We ran DFT-r2SCAN on a pair made of the H interstitial and Cl at the O position (H_{i}–Cl_{O}) in m-O2Zr (net charge +2, at the O lattice position having 3 Zr atoms 2.05 to 2.16 Å away) (remark: such values missed their lab check, which had only other elements) and found that its Zr 3d E_B(defective) − E_B(pristine) in the initial-state picture for an atom 1.9 Å from the defect centre is 0.58 eV, its Zr 3d E_B(defective) − E_B(pristine) in the initial-state picture for an atom 2.4 Å from the defect centre is 0.56 eV, its Zr 3d E_B(defective) − E_B(pristine) in the initial-state picture for an atom 2.9 Å from the defect centre is 0.48 eV, its Zr 3d E_B(defective) − E_B(pristine) in the initial-state picture for an atom 3.1 Å from the defect centre is 0.58 eV, its Zr 3d E_B(defective) − E_B(pristine) in the initial-state picture for an atom 4.2 Å from the defect centre is 0.43 eV and its Zr 3d E_B(defective) − E_B(pristine) in the initial-state picture for an atom 4.5 Å from the defect centre is 0.27 eV.